First-principles data

Crystal & System & Method & Remark & Energy of the crystal that it was cut from relative to the bulk monoclinic (P21/c) phase [meV per cation] \\
\hline
vacuum-separated HfO$_2$ (100) slab containing 6 cation planes and constructed from the tetragonal structure (space group P42/nmc) & bare slab, Miller indices for a 3.6 × 3.6 × 5.2 Å cell & PBEsol on r²SCAN+rVV10 geometries & not checked against measurements & 134.8 \\
a free-standing (001) film of 2 cation layers cut from polar orthorhombic (Pca21) ZrO2 & polar axis c, with 2 × (O replaced by 2 F) on each face per 27 Å² cell, faces named by its polarization as cut & one-shot HSE06 on r²SCAN+rVV10 orbitals and geometries & not checked against measurements & 62.4 \\
free-standing (001) slab of polar orthorhombic (Pca21) Hf$_{0.5}$Zr$_{0.5}$O$_2$ with 3 cation layers & polar axis c, Hf and Zr in alternate planes, 1×2 cell, with 1 × (O²⁻ added on the positive face and O²⁻ taken off on the negative face) per 53 Å² cell, faces named by its polarization as cut & HSE06 on r²SCAN+rVV10 geometries & not checked against measurements & 67.1 \\